Simulation summary

Compound & Symmetry & Functional & Result & experimental value \\
\hline
InGa$_{2}$PBi$_{2}$ & P3m1, #156 & PBEsol & crystal density 6.607 g cm⁻³; average nearest-neighbor distance 2.593 Å; a 4.331 Å; c-axis lattice parameter 10.88 Å; ⟨d⟩ from the Bi site to its 4 NNs 2.775 Å & - \\
VCr$_{2}$N$_{3}$ & R32, #155 & PBE & crystal density 6.610 g cm⁻³; average nearest-neighbor distance 2.030 Å; a 4.680 Å; c-axis lattice parameter 7.824 Å; ⟨d⟩ from the Cr site to its 6 NNs 2.033 Å & - \\
Ni & Fm-3m & PBEsol & crystal density 9.396 g cm⁻³; average nearest-neighbor distance 2.448 Å; a 3.462 Å; shortest Ni nearest-neighbor distance 2.448 Å & density 8880 kg/m³ (fcc), a = 3.52 Å \\
zircon-type bismuth orthovanadate & - & PBE & crystal density 6.066 g cm⁻³; average nearest-neighbor distance 1.845 Å; a 7.398 Å; c-axis lattice parameter 6.481 Å; shortest Bi nearest-neighbor distance 2.419 Å & density 6.25 g/cm³ (dreyerite, X-ray), a = 7.303 Å (dreyerite, zircon type, single crystal, X-ray diffraction) \\
Cu$_{8}$ZnCdO$_{10}$ & R-3m, #166 & PBE & crystal density 7.008 g cm⁻³; average nearest-neighbor distance 2.140 Å; a 3.045 Å; c-axis lattice parameter 74.89 Å; ⟨d⟩ from the Cu site to its 6 NNs 2.133 Å & - \\
YGa$_{3}$N$_{4}$ & Pm-3m, #221 & LDA & crystal density 6.816 g cm⁻³; average nearest-neighbor distance 2.209 Å; a 4.419 Å; ⟨d⟩ from the Ga site to its 6 NNs 2.209 Å & - \\
Mg$_{2}$GeCo$_{3}$O$_{6}$ & P3m1, #156 & PBE & crystal density 5.377 g cm⁻³; average nearest-neighbor distance 2.139 Å; a 3.030 Å; c-axis lattice parameter 15.30 Å; ⟨d⟩ from the Ge site to its 6 NNs 2.348 Å & - \\
Sr$_{2}$GeCrO$_{6}$ & P-3m1, #164 & PBEsol & crystal density 5.312 g cm⁻³; average nearest-neighbor distance 2.071 Å; a 5.445 Å; c-axis lattice parameter 4.819 Å; ⟨d⟩ from the Cr site to its 6 NNs 1.911 Å & - \\